When Rh2Al3In3 (Pmc21) is calculated with optPBE-vdW, the calculated electronic band gap is 0.00 eV.